HSE06 gives the As_Si defect (4-fold site) in La2 Rh4 Si3 Ti1 (C222) (1/9 substitution) an energy of substitution of -0.33 eV.
r²SCAN-L predicts that the Ga_In defect (site 1 of 2) in In3 O2 Sr9 (P3̄) (1/9 substitution) (remark: doubtful: it includes the strain energy of another functional's geometry) has an energy of substitution of 0.49 eV.
r2SCAN gives B substituting for Al (site 2 of 5) in Ga3Al5P5Sb3 (Pmm2) (1 in 10) an energy of substitution of 1.89 eV.
PBEsol predicts that the P_As defect (next to 2 B) in As3 B1 Ga1 In1 (Imm2) (1/15 substitution) has an energy of substitution of -0.20 eV.
PBEsol predicts that the Zn_Ag defect (site 2 of 2) in Ag3 Ga1 Mg4 (P4/mmm) (1/12 substitution) (remark: doubtful) has an energy of substitution of 0.52 eV.
LDA predicts that the Cr_W defect in δ-WC (1/18 substitution) (remark: doubtful: it includes the strain energy of another functional's geometry) has an energy of substitution of 0.81 eV.
r²SCAN+SOC gives the N_Se defect in Ni₃In₂Se₂ shandite (1/8 substitution) an energy of substitution of 1.54 eV.
LDA predicts that the Al_Cd defect in Cd1 Ge2 Na6 (C2/m) (1/4 substitution) (remark: doubtful: it includes the strain energy of another functional's geometry) has an energy of substitution of 0.45 eV.
PBEsol predicts that Sb substituting for Ti in TiCr2 (Fd-3m) (1 in 8) has an energy of substitution of 0.51 eV.
r²SCAN+SOC predicts that the Ge_Sn defect in N1 Sn1 Zr3 (Cmcm) (1/6 substitution) (remark: doubtful: it includes the strain energy of another functional's geometry) has an energy of substitution of -0.55 eV.
PET-OMAD-S (machine-learned potential) gives the Au_Zr defect in Al4 C5 Zr2 (R3̄m) (1/8 substitution) an energy of substitution of 6.47 eV.
HSE06 gives the Bi_Ga defect in SC16 GaAs (1/16 substitution) (remark: doubtful: it includes the strain energy of another functional's geometry) an energy of substitution of 1.36 eV.
rVV10 gives the Ge_Te defect in Sb2 Se2 Te1 (R3m) (1/7 substitution) an energy of substitution of 1.31 eV.
r²SCAN+SOC predicts that the Bi_Pt defect (site 1 of 2) in Ni3Ti-type TiPt₃ (1/24 substitution) (remark: doubtful: it includes the strain energy of another functional's geometry) has an energy of substitution of 3.35 eV.
r²SCAN+rVV10 predicts that the P_Zn defect in zinc-blende ZnTe (1/16 substitution) has an energy of substitution of 3.91 eV.
r2SCAN gives the Si_C defect (site 1 of 2) in C3 Hf4 O1 (Cmmm) (1/12 substitution) (remark: doubtful) an energy of substitution of 4.44 eV.
PBEsol predicts that the S_N defect in C1 N1 Ta2 (Cmc2₁) (1/8 substitution) has an energy of substitution of 1.14 eV.
AM05 gives Hf substituting for Nb in TiNbAl2 (P4/mmm) (1 in 8) (remark: doubtful: it includes the strain energy of another functional's geometry) an energy of substitution of -0.01 eV.
SevenNet-l3i5 (machine-learned potential) predicts that the Co_Fe defect in C1 Fe1 Y2 Zn1 (P4/mmm) (1/6 substitution) has an energy of substitution of -0.33 eV.
SevenNet-0 (machine-learned potential) predicts that the O_N defect in N1 Ti1 Zr3 (R3̄m) (1/7 substitution) has an energy of substitution of -1.47 eV.
r²SCAN+SOC predicts that a vanadium dopant on a Ta site in Ta1 Ti5 (P6̄2m) (1/6 substitution) (remark: doubtful: it includes the strain energy of another functional's geometry) has an energy of substitution of 0.16 eV.
AM05 predicts that the Ga_Zn defect in Rh2 Sn4 Zn1 (R3̄m) (1/4 substitution) (remark: doubtful: it includes the strain energy of another functional's geometry) has an energy of substitution of -0.27 eV.
LDA predicts that the Y_La defect in La1 Pd7 (Fm3̄m) (1/4 substitution) (remark: doubtful: it includes the strain energy of another functional's geometry) has an energy of substitution of -0.42 eV.
HSE06 gives the Zn_Ge defect (site 1 of 3) in Co6 Ge4 Hf1 Si2 (P312) (1/12 substitution) (remark: doubtful: it includes the strain energy of another functional's geometry) an energy of substitution of 1.13 eV.
r2SCAN predicts that the Hf_Ca defect in Ca1 F2 (Fm3̄m) (1/8 substitution) has an energy of substitution of 5.42 eV.
HSE06 gives the Sc_Hf defect (8-fold site) in Hf5 Sn3 (P6₃/mcm) (1/20 substitution) an energy of substitution of -0.32 eV.
SevenNet-l3i5 (machine-learned potential) predicts that the La_Ba defect in Ba2 Ir1 Nb1 O6 (Fm3̄m) (1/6 substitution) has an energy of substitution of -0.82 eV.
r2SCAN predicts that the Ag_Nb defect in rhombohedral perovskite KNbO₃ (1/7 substitution) has an energy of substitution of 13.24 eV.
r2SCAN gives the Pd_V defect in zircon-type LuVO₄ (I4₁/amd) (1/6 substitution) an energy of substitution of 11.21 eV.
r²SCAN+D3(BJ) gives Cd substituting for Ga (site 3 of 6) in Ga6TeSe2S3 (P3m1) (1 in 18) an energy of substitution of 0.89 eV.
r²SCAN+D3(BJ) gives the Cd_Zn defect (next to 4 Te) in S1 Te2 Zn3 (C222) (1/12 substitution) (remark: doubtful: it includes the strain energy of another functional's geometry) an energy of substitution of 0.19 eV.
SCAN+rVV10 gives the Br_N defect in rock-salt GaN (1/27 substitution) (remark: doubtful: it includes the strain energy of another functional's geometry) an energy of substitution of 5.35 eV.